Calculated properties

Ti2CN in I41/amd, Be on N's site, an ordered alloy; r²SCAN (remark: not checked against measurements); Be impurity formation energy, referenced to bulk Be and N2: 5.34 eV
substitutional F on the O site in amorphous In-Ga-O (In:Ga = 1:2); HSE06 (relaxed in HSE06) (remark: a learned potential made the glass; not checked against measurements); standard deviation over sites of the Fermi level, counted upwards from the conduction band minimum, at which the ion takes two electrons and parts into a neutral O vacancy and a distant ion (charge +1): 0.26 eV
MgZnO2 (Pmc21) with 3.12% of the O sites occupied by H (1.3×10²¹ cm⁻³), ordered alloy, periodic array of neutral dopants, site beside 2 Mg and 2 Zn, at the undoped r2SCAN lattice, site symmetry m, no spin-orbit coupling; HSE06 on r2SCAN geometries (remark: this method missed its lab check; another form is close in energy, and other methods may prefer it; the Fermi level is uncertain); EF − EV: 4.769 eV; energy upshift ΔE of the fundamental absorption edge: 0.940 eV
As vacancy in the interfacial region of pseudomorphic In0.5Ga0.5P on GaAs(001), d = 2.1 Å from interface 1 into GaAs, NN: 4 Ga; TASK (remark: one site in one model; includes a wider rearrangement of the stack; the same calculation in HSE06 missed its lab check); effective electron correlation energy, U_eff, of the defect in charge state -1: 0.55 eV
GaAs (gallium arsenide), cobalt atom occupying a gallium lattice site, charge -1, spin 3/2, about Td symmetry, nucleus: Ga with 4 As at 2.45 to 2.46 Å, 8.01 Å from the atom with the most spin, mean of 12 alike; PBEsol on HSE06 geometries (remark: the isotropic part lacks core polarization); ⁶⁹Ga isotropic hyperfine coupling: 4.93 MHz; anisotropic part (A∥ − a_iso)/2 of the ⁶⁹Ga hyperfine interaction: 0.31 MHz
Si2Cl6* on Si-terminated NiSi2(111) precovered with 15.6 Si*/nm², surface cell area 1.15 nm²; optB88-vdW//rev-vdW-DF2 (remark: the same calculation in rev-vdW-DF2 missed its lab check on clean surfaces); energy of adsorption (negative = exothermic): -0.60 eV; ΔE_ads relative to the clean surface (positive = weaker adsorption): 0.05 eV
SiHCl3* dissociation to SiHCl2* and Cl* on C6H6-precovered (1.7 nm⁻²), Si-terminated C54-TiSi2(111), surface cell area 1.82 nm²; r2SCAN+rVV10//rev-vdW-DF2 (remark: not checked against measurements; an adsorbed state may be short-lived); reaction energy with each species adsorbed separately: -0.61 eV
W on Ga's site near the interface of amorphous SiO2 on amorphous InGaZnO4, 0.3 Å into the amorphous InGaZnO4 from interface 1; TASK (remark: one site in one model; the glass itself may hold the carrier); trap energy ET − EV for the +2/+1 transition, with respect to the a-InGaZnO4 valence band: 1.80 eV